| Compound | Case | Functional | Remark | Nuclear quadrupole coupling constant C_Q of ¹⁷O [MHz] |
|---|---|---|---|---|
| a-InGaZnO4 model prepared by cooling at 270 K/ps | O atom (bonded to 2 Ga at 1.80 Å), defect-free quenched configuration #5 | HSE06 on r2SCAN geometries | such values missed their lab check; a learned potential made the glass; the sign means little, as η is near 1 | -4.19 |